With GLLB-SC, we obtain for Ga$_4$TeSe$_3$ [P2/m, No. 10] (remark: doubtful) a mean electron mass of 0.19 electron masses.
Calculations on Ba$_2$GeSe$_2$S$_2$ [P2$_1$/m, No. 11] with r2SCAN (remark: doubtful) yield a mean electron mass of 0.65 electron masses.